formula; case; theory; remark; result
gaseous SiF4(NH3); name: amminetetrafluorosilicon; ωB97M-V//ωB97X-D3(BJ); "not checked against measurements; unsure, as CCSD(T) disagrees"; vertical IP 12.97 eV
gaseous TiF(OH)3; name: fluorotrihydroxotitanium; r²SCAN-D4//ωB97X-D3(BJ); not checked against measurements; "vertical IP 11.33 eV; first adiabatic ionization energy 10.71 eV; adiabatic electron affinity (AEA) 0.24 eV; VDE of the anion 1.01 eV"
gaseous AlH2Ph; name: dihydrido(phenyl)aluminium; CCSD(T)//ωB97X-D3(BJ); not checked against measurements; "vertical IP 9.37 eV; first adiabatic ionization energy 9.03 eV; VEA 0.20 eV; adiabatic electron affinity (AEA) 0.45 eV; VDE of the anion 1.04 eV"
gaseous BF2(NH3); name: amminedifluoroboron; CCSD(T)//ωB97X-D3(BJ); not checked against measurements; "vertical IP 7.06 eV; adiabatic EA with the anion optimized to a complex of weakly interacting fragments 0.71 eV; anion VDE (anion is a weakly bound complex of fragments) 1.96 eV"
gaseous GaMe2(OAc); name: (acetato)dimethylgallium; ωB97M-V//ωB97X-D3(BJ); not checked against measurements; "vertical IP 9.94 eV; first adiabatic ionization energy 8.98 eV"
gaseous SiOCl2; name: dichlorooxosilicon; B2GP-PLYP-D3(BJ)//ωB97X-D3(BJ); -; "vertical IP 11.31 eV; first adiabatic ionization energy 10.71 eV"
gaseous IrI2; name: iridium diiodide; ωB97M-V//ωB97X-D3(BJ); not checked against measurements; "vertical IP 9.23 eV; adiabatic electron affinity (AEA) 3.38 eV"
gaseous As(CF3)2; name: bis(trifluoromethyl)arsenic; B2GP-PLYP-D3(BJ)//ωB97X-D3(BJ); not checked against measurements; "vertical IP 10.23 eV; adiabatic ionization energy (rearranged cation) 8.95 eV; VEA 2.32 eV; adiabatic electron affinity (AEA) 2.55 eV; VDE of the anion 2.75 eV"
gaseous SiH2MeCl; name: chloro(methyl)silane; PBE0-D3(BJ)//ωB97X-D3(BJ); not checked against measurements; "vertical IP 10.90 eV; first adiabatic ionization energy 10.33 eV"
gaseous SH; name: sulfanyl radical; ωB97M-V//ωB97X-D3(BJ); not checked against measurements; "vertical IP 10.40 eV; first adiabatic ionization energy 10.39 eV; VEA 2.26 eV; VDE of the anion 2.26 eV"
gaseous Si(OH)3; name: trihydroxosilicon; B2GP-PLYP-D3(BJ)//ωB97X-D3(BJ); not checked against measurements; "vertical IP 8.19 eV; first adiabatic ionization energy 6.68 eV; VEA 0.59 eV; adiabatic electron affinity (AEA) 1.24 eV; VDE of the anion 2.11 eV"
gaseous GeMe2Br2; name: dibromodimethylgermane; PBE0-D3(BJ)//ωB97X-D3(BJ); not checked against measurements; "vertical IP 9.76 eV; first adiabatic ionization energy 9.36 eV; adiabatic electron affinity (AEA) 0.95 eV; VDE of the anion 2.63 eV"